r2SCAN+rVV10 gives the reaction SiH3(NiPr2) → SiH3* + NiPr2* (dissociative adsorption) on O-precovered Ru(0001) (0.25 ML, hcp hollows, 2×2 overlayer) (surface supercell of 1.01 nm²) a transition-state interatomic distance of the Si–N bond broken in the reaction of 2.56 angstrom and a lower bound on the imaginary frequency of the transition state of 107 cm⁻¹.
r2SCAN+rVV10 gives the reaction SiMe3(NMe2) → SiMe3* + NMe2* (SiMe3(NMe2) = (dimethylamino)trimethylsilane) on W(110), with half a layer of O in threefold hollows (2×1) (1.13 nm² cell) a Si–N separation at the saddle point for the bond that breaks of 2.21 angstrom and a lower bound on the imaginary frequency of the transition state of 66 cm⁻¹.